First-principles data

crystal & symmetry & case & functional & result \\
\hline
monoclinic lutetium tantalate & P2/c & +0.8% uniaxial strain along [010] & HSE06 & calculated band gap 6.09 eV \\
CdAgRhH6 & F-43m & - & MS2 & volume 8.8 Å³ per atom \\